Simulation summary

An O atom (bonded to 2 In and 2 Ga; 3.25 Å from the defect) at an O vacancy with one H 2.3 Å away (charge -1; as H on metal; the missing O was bonded to 2 In and 1 Zn; the metals nearest to the vacant site are In at 1.6 Å, In at 1.8 Å, Zn at 2.3 Å, Zn at 2.8 Å and Zn at 3.3 Å) in non-crystalline In–Ga–Zn oxide with [In]:[Ga]:[Zn] = 2:1:2 was studied in r²SCAN (remark: such values missed their lab check; a learned potential made the glass; metals trap two of the electrons, and in HSE06 such forms are almost never as stable as charge +1), where its oxygen-17 quadrupolar coupling C_Q equals 2.07 MHz and its quadrupolar asymmetry equals 0.27. F on O's site next to a vacancy of O in ZrSiO4 (I41/amd) (charge +1, atom: F with 1 Si at 1.78 Å and 2 Zr at 2.28 to 2.48 Å, part of the defect) was studied in HSE06 ΔSCF on r²SCAN geometries (remark: such values missed their lab check, which had only other elements), where its ΔE$_B$(F 1s) relative to F_O (q = +1) equals -1.15 eV.